Calculated properties

K6O2S [P-31m], at 3 GPa; PBEsol0; calculated E_gap 3.0 eV
Cs2ThI4Br2 [C2/m]; PBEsol (remark: doubtful); CBM effective mass 1.37 m_0